Computed values

Formula, Symmetry, System, Theory, Result
rocksalt CdS, "Fm-3m, no. 225", "ε = +4.5% along [001], all other strain components zero", PBEsol+D3(BJ), strain-induced change in total energy 15.88 meV atom⁻¹; tension-positive uniaxial stress 5.700 GPa
Cs3H2F, "Immm, no. 71", (001) in-plane biaxial strain of +1.5%, r²SCAN, strain-induced change in total energy 1.082 meV atom⁻¹; average in-plane stress (σxx + σyy)/2 (tensile > 0) 0.374 GPa
wurtzite BeTe, -, (0001) in-plane biaxial strain of +2.4%, PET-MAD-S 1.6 (machine-learned potential), strain-induced change in total energy 10.29 meV atom⁻¹; average in-plane stress (σxx + σyy)/2 (tensile > 0) 2.899 GPa
CdI2-type HfSe2, -, uniaxial [11-20] strain of -1.5%, PET-MAD-S 1.6+D3(BJ) (machine-learned potential), strain-induced change in total energy 2.022 meV atom⁻¹; tension-positive uniaxial stress -1.740 GPa
Al2PAs, P-4m2, -2.4% uniaxial strain along [001], LDA, strain-induced change in total energy 2.968 meV atom⁻¹; tension-positive uniaxial stress -1.793 GPa
AlZnIrTi, "F-43m, no. 216", uniaxial [111] strain of -1%, MS0, strain-induced change in total energy 1.751 meV atom⁻¹; tension-positive uniaxial stress -3.321 GPa
tetradymite-type Sb2SeTe2, -, [1-100]–[0001] shear strain: +2.25%, r2SCAN+rVV10, strain-induced change in total energy 0.765 meV atom⁻¹; shearing stress 0.332 GPa
zincblende ZnS, "F-43m, no. 216", (110) in-plane biaxial strain of -0.8%, PBEsol, strain-induced change in total energy 1.127 meV atom⁻¹; average in-plane stress (σxx + σyy)/2 (tensile > 0) -1.181 GPa